Hg$_2$LaNaP$_2$ (P$\bar{3}$m1) by r2SCAN -> density ρ 7.295 g/cc, average distance from each atom to its closest neighbor 2.831 Å, unit cell dimension a 4.532 Å, c-axis length 7.998 Å, average nearest-neighbor distance at the 7-coordinate Hg site 2.989 Å
CaCdSn (P63/mmc) by PBEsol -> density ρ 5.871 g/cc, average distance from each atom to its closest neighbor 2.994 Å, unit cell dimension a 4.856 Å, c-axis length 7.513 Å, average nearest-neighbor distance at the 3-coordinate Cd site 2.803 Å
SnSc4Te7 (P-3m1) by r2SCAN+rVV10 -> density ρ 5.393 g/cc, average distance from each atom to its closest neighbor 2.924 Å, unit cell dimension a 4.187 Å, average nearest-neighbor distance at the 6-coordinate Sc site 2.956 Å
FeNbNi$_2$ (P4/mmm) by PBEsol -> density ρ 8.874 g/cc, average distance from each atom to its closest neighbor 2.455 Å, unit cell dimension a 3.146 Å, c-axis length 5.032 Å, average nearest-neighbor distance at the 14-coordinate Ni site 2.719 Å
Ca2CuWO6 (C2/m) by r2SCAN -> density ρ 5.893 g/cc, average distance from each atom to its closest neighbor 1.995 Å, unit cell dimension a 9.868 Å, length of lattice vector b 5.357 Å, c-axis length 5.330 Å, lattice parameter β (conventional cell) 122.1 deg
BeGeP$_4$SnZn (Ama2) by HSE06 -> density ρ 4.054 g/cc, average distance from each atom to its closest neighbor 2.292 Å, unit cell dimension a 7.639 Å, length of lattice vector b 7.651 Å, c-axis length 10.92 Å
FeTa$_4$Ti (C2/m) by r2SCAN -> density ρ 13.79 g/cc, average distance from each atom to its closest neighbor 2.716 Å, unit cell dimension a 10.13 Å, length of lattice vector b 3.183 Å, c-axis length 6.554 Å, lattice parameter β (conventional cell) 109.5 deg
AuBiCa (P6$_3$/mmc) by r2SCAN -> density ρ 9.029 g/cc, average distance from each atom to its closest neighbor 2.993 Å, unit cell dimension a 4.788 Å, c-axis length 8.265 Å, average nearest-neighbor distance at the 3-coordinate Au site 2.764 Å